Calculated properties

Task: estimate the r2SCAN meta-GGA result for C15 ScIr2(110) surface (terminated by a half-occupied layer of Ir, with ScIr beneath).
Answer: workfunction 4.42 eV

Task: estimate the PBE0 result for a beryllium–magnesium defect pair (Be_{Ga}–Mg_{Ga}) in monoclinic Ga2O3.
Answer: charge-state transition level (0/1-) referenced to the VBM 1.82 eV and charge-state transition level (1-/2-) referenced to the VBM 2.00 eV

Task: estimate the r2SCAN+rVV10 result for the (1-10) surface of CuP15 [P-1] (ending in P over P, P, 2 P, P and P).
Answer: P surface-atom displacement along the outward normal, referenced to the slab center 0.14 angstrom

Task: estimate the HSE06 hybrid DFT result for a nitrogen–vacancy defect pair (N_{P}–V_{In}) in InP (remark: N_P–v_In can rearrange into a lower defect).
Answer: charge-state transition level (2-/3-) referenced to the VBM 0.89 eV and charge-state transition level (2-/3-) under the CBM 0.46 eV